Relaxed structures from a DFT study of the gas-phase oxidative addition IrCp + CH3OH → IrH(CH3O)Cp

They can include metastable forms and fragments. Learned potentials proposed many of the starting structures.

The reactants' complex (6 C, 9 H, 1 Ir and 1 O atoms, triplet), relaxed in ωB97X-D3(BJ):
17
pbc="F F F"
Ir -0.263 -0.666 -0.612
C -1.482 -1.645 0.851
H -1.892 -2.646 0.725
C -0.269 -1.306 1.548
H 0.43 -2.01 1.998
C -0.159 0.117 1.566
H 0.658 0.683 2.013
C -1.301 0.676 0.914
H -1.521 1.736 0.797
C -2.12 -0.411 0.458
H -3.09 -0.322 -0.03
C 2.032 1.203 -1.478
H 2.454 0.99 -0.489
H 2.841 1.43 -2.19
H 1.331 2.047 -1.401
O 1.345 0.008 -1.887
H 1.005 0.116 -2.783
